Calculated properties

TlGeAsO₄ (space group No. 11); r2SCAN+rVV10; electric field gradient Vzz at As: -26.5 ×10²¹ V/m²; (Vxx − Vyy)/Vzz at the As site: 0.19; unsigned quadrupole coupling constant (QCC) of As: 200 MHz; As NQR frequency ν_NQR (highest line): 100 MHz
CdGaBr₅ (space group No. 15); r2SCAN+rVV10; formation energy per atom: -0.91 eV/atom
C₁₅H₁₀BrFO (space group No. 2); r2SCAN+rVV10; unsigned quadrupole coupling constant (QCC) of Br: 549 MHz; Br NQR frequency ν_NQR (highest line): 275 MHz; electric field gradient Vzz at F: 27.1 ×10²¹ V/m²; (Vxx − Vyy)/Vzz at the F site: 0.21
YScAs₂ (space group No. 123); HSE06 hybrid DFT; calculated energy band gap: 0.00 eV
MoPd5Au2 (space group I4/mmm); r2SCAN meta-GGA; formation energy per atom: -0.07 eV/atom
Tl₂CdMnCl₆ (space group No. 148); r2SCAN+U+rVV10; net magnetization: 0.00 Bohr magnetons per atom
Ho₂NiB₄O₁₀ (space group No. 14); r2SCAN+U; width of the fully spin-polarized energy window below the VBM: 0.40 eV; energy separation between the spin-up and spin-down conduction band minima: 1.49 eV
Sr₂Mg₆RhIr (space group No. 225); r2SCAN meta-GGA; nearest-neighbour Mg–Rh distance: 2.52 Å; nearest-neighbour Mg–Ir distance: 2.53 Å; nearest-neighbour Sr–Mg distance: 3.57 Å
ScNi₉Ge₂ (space group No. 123); r2SCAN meta-GGA; hyperbolic bandwidth: 0.00 eV; average interband ε₂ between 800 and 2500 nm: 51
InTiVF₆ (space group No. 15); HSE06 hybrid DFT; highest V on-site moment magnitude within atom-centered spheres: 2.28 Bohr magnetons; highest Ti on-site moment magnitude within atom-centered spheres: 0.73 Bohr magnetons
Ba₂Au₄ZnSn₃ (space group No. 115); r2SCAN meta-GGA; Ba-5d N(EF) per eV per Ba atom: 0.56; Au-5d N(EF) per eV per Au atom: 0.096; Zn-3d N(EF) per eV per Zn atom: 0.004; Sn-5s N(EF) per eV per Sn atom: 0.042; Sn-5p N(EF) per eV per Sn atom: 0.54
InGa₄Bi (space group No. 216); r2SCAN meta-GGA; band center ε_4p − EF of occupied Ga states: -4.33 eV; Bi 6s PDOS per atom integrated over occupied states: 1.8; band center ε_6s − EF of occupied Bi states: -10.56 eV; Bi 6p PDOS per atom integrated over occupied states: 2.7; band center ε_6p − EF of occupied Bi states: -3.02 eV
Ca₄CuGa (space group No. 97); r2SCAN meta-GGA; unscreened Drude ħω_p: 3.55 eV; lowest bare plasma energy over all polarisations: 2.98 eV; lowest plasmon excitation energy: 10.48 eV; −Re(ε)/Im(ε) at a wavelength of 633 nm: 1.4; fraction of incident sunlight absorbed by an opaque specimen: 28 %; luminous transmittance T_lum for a 10 nm thin film: 54 %
Rb₂HCl (space group No. 166); r2SCAN+rVV10; in-plane (ab) electron effective mass: 0.55 mₑ; c-axis electron effective mass: 0.46 mₑ
BaNb₂O₃(AsO₄)₂ (space group No. 166); r2SCAN meta-GGA; As 4p PDOS per atom integrated over occupied states: 1.2; arsenic 4p band centre (filled states only, valence band top at zero): -4.57 eV; O 2p PDOS per atom integrated over occupied states: 4.9; oxygen 2p band centre (filled states only, valence band top at zero): -2.29 eV
AsN₂H₆ (space group No. 2); r2SCAN+rVV10; nearest-neighbour N–H distance: 1.02 Å; dNN(As–As): 2.29 Å
Ba₂DyNpO₆ (space group No. 12); r2SCAN meta-GGA; net magnetic moment excluding 4f moments: 0.00 μB per formula unit
C₃H₁₀Mn₂N₂Se₂ (space group No. 36); r2SCAN meta-GGA; average spin moment per Mn atom including induced moments: 4.88 Bohr magnetons
Cs₂Pd₂Au (space group No. 166); r2SCAN+rVV10; plasma energy: 3.60 eV; Fermi-surface rms average of vF: 6.00 ×10⁵ m/s; electrical resistivity times electron MFP: 25.7 ×10⁻¹⁶ Ω m²; minimum plasma frequency: 1.58 eV; plasma frequency along the direction where it is highest: 4.27 eV; best-axis ρλ: 18.7 ×10⁻¹⁶ Ω m²
Na₂CuPuCl₈ (space group No. 2); r2SCAN+rVV10; Cu-site μ_spin magnitude (incl. SOC): 0.58 Bohr magnetons; Pu-site μ_spin magnitude (incl. SOC): 3.67 Bohr magnetons; total spin moment (SOC included): 2.85 μB per formula unit
alpha-ThSi2-type LaSi2 (space group I41/amd); r2SCAN meta-GGA; imaginary dielectric function ε2 (interband only) at 0.5 eV: 67; imaginary dielectric function ε2 (interband only) at 0.75 eV: 33; imaginary dielectric function ε2 (interband only) at 1 eV: 26; imaginary dielectric function ε2 (interband only) at 1.25 eV: 24; imaginary dielectric function ε2 (interband only) at 1.5 eV: 21; imaginary dielectric function ε2 (interband only) at 2 eV: 17
Y₂PdCuAl₄ (space group No. 38); r2SCAN meta-GGA; nearest-neighbour Cu–Al distance: 2.52 Å; nearest-neighbour Pd–Al distance: 2.56 Å; nearest-neighbour Y–Cu distance: 2.87 Å; nearest-neighbour Y–Pd distance: 2.87 Å
Eu(SeO3)Br (space group Pnma); r2SCAN meta-GGA; effective mass of holes in the a direction: 12 mₑ; hole mass along the b-axis: 21 mₑ; c-axis hole mass mh,c: 22 mₑ
As₂Se₃ (space group No. 166); r2SCAN+rVV10; B/G: 1.54; compressional wave velocity: 3.67 km/s; transverse wave speed cT: 2.17 km/s; Debye velocity: 2.40 km/s; Debye temperature: 251 K; κ_min: 0.55 W/m·K; vs measured: As2Se3 (amorphous): longitudinal speed of sound = 2.25 km/s, transverse speed of sound = 1.29 km/s (290 K), Debye temperature = 350 K (calorimetric, glass, from Cp-T curves up to Tg, ±50 K, heat capacity curves)
SrMg₂Au₂Zn₂ (space group No. 166); r2SCAN meta-GGA; ⟨q_Bader⟩(Sr): 1.41 e; ⟨q_Bader⟩(Mg): 1.53 e; ⟨q_Bader⟩(Au): -2.07 e; ⟨q_Bader⟩(Zn): -0.17 e
Ba₃Pt₄As₄ (space group No. 71); r2SCAN meta-GGA; ⟨q_Bader⟩(Ba): 1.34 e; ⟨q_Bader⟩(Pt): -0.74 e; ⟨q_Bader⟩(As): -0.26 e
HfNiCu (space group No. 107); r2SCAN meta-GGA; L*: 74; CIELAB a* (+ red, − green): -4; b* value: 1; C* value in CIELAB color space: 4
Fe4Co2SnSi (space group P-4m2); r2SCAN meta-GGA; imaginary dielectric function ε2 (interband only) at 3 eV: 12; imaginary dielectric function ε2 (interband only) at 5 eV: 6.7
HfMnAl5 (space group P4/mmm); r2SCAN meta-GGA; formation energy per atom: -0.30 eV/atom
Mg₂AlSi₂ (space group No. 127); r2SCAN meta-GGA; Re εr at 633 nm wavelength: 10; optical dielectric constant (imaginary part, 633 nm): 36
Sr2YFe2GaO7 (space group Cc); r2SCAN+U; Y 4d PDOS per atom integrated over occupied states: 1.2; yttrium 4d band centre (filled states only, valence band top at zero): -4.00 eV; Fe 3d PDOS per atom integrated over occupied states: 6.2; iron 3d band centre (filled states only, valence band top at zero): -3.51 eV; Ga 4s PDOS per atom integrated over occupied states: 0.5; gallium 4s band centre (filled states only, valence band top at zero): -7.34 eV
SrAu₁₀Zn₂ (space group No. 69); r2SCAN meta-GGA; unsigned quadrupole coupling constant (QCC) of Zn: 10.1 MHz; Zn NQR frequency ν_NQR (highest line): 2.98 MHz